{"formula": "TiReSi", "sg": "P6̄2m, no. 189", "case": "(112̄1) surface plane", "xc": "r2SCAN", "surface energy [J/m²]": 2.7}
{"formula": "PrPt₃Cu₂", "sg": "P6/mmm, no. 191", "case": "(202̄1) surface plane", "xc": "r2SCAN", "surface energy [J/m²]": 1.6}